Compound & Case & Theory & Result \\
\hline
first transition state in the aqueous oxidation of the Si-H bond of Si(OSiH3)(SiH3)2-H (a cluster model of silicon's native oxide) by peracetic acid & 3 further explicit waters, etchant at 1 mol/L, multistep oxidation; at this point: Si-O forms and 2 H transfers & B3LYP-D4/C-PCM & Si-H distance (bond to the leaving group) 1.486 Å; magnitude of the imaginary frequency 255 cm-1; Si-O distance (forming bond) 2.115 Å; angle between the forming bond and the bond to the leaving group 75 degrees \\
first transition state in the aqueous cleavage of the Si-H bond of SiH(GeH3)2-H (a cluster model of SiGe) by HF & 3 further explicit waters, etchant at 1 mol/L, associative path; at this point: Si-F forms and 2 H transfers & B3LYP-D4/C-PCM & Si-H distance (bond to the leaving group) 1.488 Å; magnitude of the imaginary frequency 434 cm-1; Si-F distance (forming bond) 1.919 Å; angle between the forming bond and the bond to the leaving group 86 degrees \\
the transition state of the gas-phase ligand exchange SiHCl3 + SiH2Cl2 → SiCl4 + SiH3Cl & singlet path & ωB97X-D3(BJ) & Si-H distance (breaking bond) 1.70 Å; Si-H Mayer bond order (breaking bond) 0.41; Si-Cl distance (breaking bond) 2.40 Å; Si-Cl Mayer bond order (breaking bond) 0.54; Si-Cl distance (forming bond) 2.15 Å; Si-Cl Mayer bond order (forming bond) 0.88 \\
activated complex through which SiH2Cl2 oxidatively adds to RhCl(PF3) in the gas phase to yield RhH(SiHCl2)Cl(PF3) & step 2 of 2 along the triplet reaction coordinate & ωB97X-D3(BJ) & Si-H distance (bond that the reaction breaks) 3.52 Å; Si-H Mayer bond order (bond that the reaction breaks) 0.00; Rh-Si distance (bond that the reaction forms) 2.27 Å; Rh-Si Mayer bond order (bond that the reaction forms) 0.99; Rh-H distance (bond that the reaction forms) 1.67 Å; Rh-H Mayer bond order (bond that the reaction forms) 0.84 \\
the first transition state in the aqueous oxidation of the Si-H bond of SiH(SiH3)2-H (a cluster model of silicon) by H2O2 & 3 further explicit waters, etchant at 1 mol/L, multistep oxidation; at this point: Si-O forms and 2 H transfers & B3LYP-D4/C-PCM & Si-H distance (bond to the leaving group) 1.494 Å; magnitude of the imaginary frequency 407 cm-1; Si-O distance (forming bond) 2.040 Å; angle between the forming bond and the bond to the leaving group 85 degrees \\
gaseous i-Si4H10 & name: isotetrasilane & ωB97X-D3(BJ) & Si-H distance (center to ligand) 1.491 Å; Si-Si distance (center to ligand) 2.324 Å; H-Si-Si angle (at the central atom) 110 degrees; Si-Si-Si angle (at the central atom) 109 degrees \\
intermediate in the aqueous cleavage of the Si-H bond of Si(GeH3)(OH)2-H (a cluster model of SiGe) by HF2⁻ & 3 further explicit waters, etchant at 1 mol/L, associative path; at this point: adduct & B3LYP-D4/C-PCM & Si-H distance (bond to the leaving group) 1.482 Å; Si-F distance (new bond) 1.779 Å; angle between the new bond and the bond to the leaving group 89 degrees \\
the transition state of the gas-phase oxidative addition RhCl(PF3)2 + SiH4 → RhH(SiH3)Cl(PF3)2 & singlet path, step 2 of 2 & ωB97X-D3(BJ) & Si-H distance (bond that the reaction breaks) 2.50 Å; Si-H Mayer bond order (bond that the reaction breaks) 0.08; Rh-Si distance (bond that the reaction forms) 2.30 Å; Rh-Si Mayer bond order (bond that the reaction forms) 0.99; Rh-H distance (bond that the reaction forms) 1.57 Å; Rh-H Mayer bond order (bond that the reaction forms) 0.81 \\
the transition state of the gas-phase abstraction SiHCl3 + NH2 → SiCl3 + NH3 & doublet path & ωB97X-D3(BJ) & Si-H distance (breaking bond) 1.58 Å; Si-H Mayer bond order (breaking bond) 0.74; N-H distance (forming bond) 1.47 Å; N-H Mayer bond order (forming bond) 0.29 \\
gaseous SiH2(OH) & name: dihydrido(hydroxo)silicon & ωB97X-D3(BJ) & Si-H distance (center to ligand) 1.486 Å; Si-O distance 1.656 Å; H-Si-H angle 110 degrees; smallest H-Si-O angle 106 degrees; largest H-Si-O angle 111 degrees \\
first intermediate in the aqueous cleavage of the Si-H bond of Si(OH)2F-H by F⁻ & 3 further explicit waters, etchant at 1 mol/L, associative path; at this point: adduct & B3LYP-D4/C-PCM & Si-H distance (bond to the leaving group) 1.479 Å \\
gaseous SiH(NEt2)2 & name: bis(diethylamido)hydridosilicon & ωB97X-D3(BJ) & Si-H distance (center to ligand) 1.508 Å; shortest Si-N distance (center to ligand) 1.721 Å; longest Si-N distance (center to ligand) 1.728 Å; smallest H-Si-N angle 103 degrees; largest H-Si-N angle 114 degrees; N-Si-N angle 109 degrees \\